DFT results

At the SevenNet-0 (machine-learned potential) level, ErPtO₂ (R3̄m, no. 166) shows a bulk modulus B0 of 105 GPa.
According to SevenNet-l3i5 (machine-learned potential), L12 Ni₃Pt has a bulk modulus B0 of 212 GPa.
According to DFT (PBEsol), Au2Se (Pn-3m) has a bulk modulus B0 of 66 GPa.
According to rigid-ion Morse (force field), Sr₂ZrSnO₆ (P2₁/c, no. 14) has a bulk modulus B0 of 152 GPa.
At the MACE-MPA-0 (machine-learned potential) level, Ca2LuNi7P3 (I-4m2) shows a bulk modulus B0 of 115 GPa.
At the PET-OMAD-S (machine-learned potential) level, W₂Ru₅ (R3̄m, no. 166) shows a bulk modulus B0 of 312 GPa.
According to SevenNet-l3i5 (machine-learned potential), Mg₇MnO₈ (P4/mmm, no. 123) has a bulk modulus B0 of 116 GPa.
According to hybrid DFT (HSE06), V₃Pb (Cmcm, no. 63) has a bulk modulus B0 of 131 GPa.